We ran r²SCAN-L on a neutral Ca-on-Ni antisite in CaNi4Al8 [C2/m] (26 atoms per supercell, pure elements as reference) (remark: doubtful: it includes the strain energy of another functional's geometry) and found that its formation energy is 4.63 eV.

We ran PBEsol on CsKSSe [P3m1] and found that its C44 is 10.24 GPa, its Voigt-Reuss-Hill Poisson ratio ν_VRH is 0.288, its longitudinal sound velocity v_l (polycrystalline) is 2.900 km s⁻¹, its transverse acoustic velocity v_T in polycrystalline form is 1.583 km s⁻¹ and its Debye temperature from elastic constants is 158.8 K.

We ran r2SCAN on a Ni atom occupying a Cu lattice site in CuHg2InS4 [Pmn21] (sublattice concentration 1/4) and found that its cell parameter a is 8.042 Å, its b-axis length is 7.016 Å, its c-axis length is 6.668 Å, its ⟨d_NN⟩ (dopant site, 4-fold coordination) is 2.270 Å and its change in cell volume per atom is -0.077 %.

We ran r²SCAN+SOC on Zn3Se2Te [I-4m2] and found that its calculated minimum direct band gap is 1.291 eV.

When Zr4Ti4Cu3Ag [I4mm] is calculated with EAM (force field) (remark: doubtful: it relaxed to a cell whose proportions differ from the given one's by over 8%), the K_0 is 114 GPa.

We ran PBEsol+DMFT on Ti6Al2C [Fm-3m] and found that its largest lasting magnetic moment of any d shell in the paramagnetic regime is 0.266 μB, its largest instantaneous d-shell magnetic moment is 1.635 μB and its QP mass enhancement is 1.222.

When the (100) CaSc2Pd2 surface [P4/mbm] (11.7 Å thick film) is calculated with r2SCAN, the surface energy per unit area is 1.14 J m-2.

When the neutral Ti vacancy (site 2 of 3) in Ti3MoNi4Si4 [Pm] (24 atoms per supercell, pure elements as reference) is calculated with BLYP (remark: doubtful: it includes the strain energy of another functional's geometry), the formation energy is 2.18 eV.